Calculated properties

We ran r2SCAN meta-GGA on LiPd₂PtB (No. 189) and found that its theoretical electronic band gap is 0.00 eV.

When beta-sodium aluminate is calculated with r2SCAN meta-GGA, the shear modulus of elasticity is 47 GPa and the elastic modulus (E) is 119 GPa.

When Sn2MoO6 (P42/mnm) is calculated with HSE06 hybrid DFT, the maximum on-site magnetic moment is 1.09 Bohr magnetons, the μ_0M_s is 0.00 T and the ferromagnetic stabilization energy relative to the lowest competing magnetic order is -10 meV per magnetic atom.

When KNdPdO₃ (No. 12) is calculated with r2SCAN meta-GGA, the lattice thermal conductivity along the most conductive direction at room temperature (BTE, r2SCAN) is 5.75 W/m-K.

When NaCl-type barium telluride (wavelength: 248, thickness: 2000, diameter: 80, bias: 5, gap: HSE06, bands: semilocal, electron mobility: 30, permittivity: 13) is calculated with a photodiode's simulation (drift-diffusion from r2SCAN and HSE06, with an input set by hand) (remark: with an input set by hand), the photodiode cut-off frequency is 1.95 GHz, the QE at 248 nm is 100 %, the product of 3 dB bandwidth and QE is 1.95 GHz and the photodiode saturation current density is 145.9 A/cm².

When LiSc₃O₄ (No. 221) is calculated with r2SCAN meta-GGA, the energy width ΔE of the transparent range above the lowest plasmon resonance is 3.21 eV, the width of the photon-energy range with indefinite permittivity is 0.00 eV, the chroma C* is 12, the CIELAB L* is 87, the CIE a* is -10 and the yellowness (b*) is 7.

We ran HSEsol on Pb₂TeBr₂ (No. 12) and found that its static dielectric constant κ is 48.4.

We ran r2SCAN, with independent particles on Sc₂Ru₅B₄ (No. 55) and found that its optical constant k of the film at 365 nm is 2.92 and its optical constant n of the film at a wavelength of 365 nm is 3.49.

When Al₂Sn₄O₁₁ (No. 2) is calculated with r2SCAN meta-GGA, the optical dielectric constant calculated with r2SCAN is 3.53.

We ran r2SCAN meta-GGA on ReOs₃ (No. 221) and found that its mean atomic volume is 14.2 A^3/atom.

We ran Boltzmann equation in r2SCAN+rVV10 on α-iron(III) fluoride and found that its off-diagonal share of the lattice thermal conductivity at room temperature from r2SCAN Boltzmann transport is 6.00 % and its average relative linewidth ⟨Γ/ω⟩ at room temperature from the r2SCAN phonon Boltzmann equation is 2.70 %.

When Er₅Ge₃C (No. 193) is calculated with r2SCAN, from the optical spectrum, the plasma frequency ωp of the free electrons is 2.03 eV.

When the (001) surface of Sm2Cu2Cd (P4/mbm) is calculated with r2SCAN meta-GGA, the E_surf is 1.19 J/m2.

We ran r2SCAN meta-GGA on OsSi (osmium monosilicide) (No. 221) and found that its E_f is -0.35 eV/atom. Experimentally, OsSi (P213) has a formation enthalpy of -65.2 kJ/mol, or -0.338 eV/atom (298 K).

When Mn₆Si₂B (No. 189) is calculated with r2SCAN meta-GGA, the maximum on-site magnetic moment is 3.04 Bohr magnetons, the μ_0M_s is 1.91 T, the magnitude of the spin polarization at the Fermi level is 0.00 % and the ferromagnetic stabilization energy relative to the lowest competing magnetic order is 31 meV per magnetic atom.

We ran DD-r2SCANH with spin-orbit coupling on LaMgGaO4 (Pnma) and found that its DD-r²SCANH direct–fundamental gap difference Eg,dir − Eg is 0.05 eV.

When In2V2O7 (C2/m) is calculated with Boltzmann equation in r2SCAN+U+rVV10 (remark: without scattering by spins), the lowest directional κL at room temperature (r2SCAN+U, phonon BTE) is 4.54 W/m-K, the ratio of maximum to minimum directional lattice thermal conductivity at room temperature from the Boltzmann transport equation with r2SCAN+U is 1.11, the r2SCAN+U BTE lattice thermal conductivity κ_lat at room temperature, averaged over x, y and z is 4.78 W/m-K and the average lattice thermal conductivity at room temperature for a grain size of 50 nm (r2SCAN+U+rVV10) is 3 W/m-K.

We ran r2SCAN meta-GGA on Ba₃Sc₄O₉ (No. 166) and found that its net magnetic moment μ is 0.00 Bohr magnetons per atom.

We ran r2SCAN meta-GGA on the (11-26) surface of Na5Ag2Tl5 (R-3m) and found that its E_surf is 0.40 J/m2.

When spinel cadmium thioaluminate is calculated with r2SCAN meta-GGA, the r2SCAN-BTE κl ∥ a at room temperature is 7.29 W/m-K, the lattice thermal cond. κ_latt ∥ b (T = 300 K, r2SCAN, Boltzmann eq.) is 7.29 W/m-K, the κL,c(300 K) from DFT (r2SCAN) + phonon BTE is 7.29 W/m-K, the mean free path above which phonons carry half of the heat at room temperature (Boltzmann transport, r²SCAN) is 76.0 nm, the lattice contribution to the thermal conductivity at room temperature (directional average, single isotope per element, r2SCAN + BTE) is 7.37 W/m-K and the four-phonon (4ph) share of scattering among the phonons responsible for heat transport at room temperature from the Peierls–Boltzmann equation in r2SCAN is 5.0 %.

We ran r2SCAN meta-GGA on SmIrSb (No. 62) (remark: 4f moments left out) and found that its net magnetic moment μ is 0.00 Bohr magnetons per atom.

When a (100) slab of Li₂ZnF₄ (No. 12) is calculated with r2SCAN meta-GGA, the ionization energy is 8.17 eV.

When Li₄CuGa₃ (No. 115) is calculated with isotropic Eliashberg theory in r2SCAN, the isotropic Eliashberg Tc is 0.0 K.

When a (110) slab of CuMg₂GaSe₄ (No. 121) is calculated with r2SCAN meta-GGA, the E_surf is 0.47 J/m2.

We ran r2SCAN meta-GGA on NiMnFeS₄ (No. 74) and found that its E_f is -0.69 eV/atom.

We ran r2SCAN+rVV10 on ordered In₀.₈₇₅Al₀.₁₂₅P (No. 216) and found that its mean atomic volume is 24.8 A^3/atom.

We ran r2SCAN meta-GGA on a (112̄0) slab of YSbSe₃ (No. 160) (remark: perhaps lowered by a distortion) and found that its E_surf is 0.50 J/m2.

We ran r2SCAN+D4 on Er₄Sb₃Te (No. 47) and found that its E_f is -1.42 eV/atom.

We ran r2SCAN, with independent particles on Zr₃ZnN (No. 63) and found that its optical constant k of the film at 365 nm is 2.23 and its optical constant n of the film at a wavelength of 365 nm is 2.45.

We ran DFT (PBEsol) on Hf2Si (I4/mcm) and found that its shear modulus of elasticity is 105 GPa and its elastic modulus (E) is 255 GPa.

When CrI₃ (chromium triiodide) (No. 193) is calculated with r2SCAN+U+rVV10, the shear modulus of elasticity is 6 GPa and the elastic modulus (E) is 16 GPa.

We ran r2SCAN+rVV10 on Mg₂NbN₂ (No. 164) and found that its mean atomic volume is 12.5 A^3/atom.